Computed values

At the r2SCAN meta-GGA level, YBiO₄ [I4₁/amd, No. 141] (in the YVO₄ lattice) shows a theoretical Eg^dir of 1.694 eV.
According to rMS-RPBEl, BaMnAlIn₂ [P4/mmm, No. 123] has an E_form of -0.1 eV atom⁻¹.
At the WC level, ordered Rb₀.₂₅K₀.₇₅I [Cmmm, No. 65] (in the RbTl₃I₄ lattice) shows a theoretical Eg^dir of 3.976 eV.
According to non-SCC DFTB (tight binding), wurtzite silicon carbide (wurtzite-type initial configuration) has an E − E(P63mc) of 10.78 meV per atom.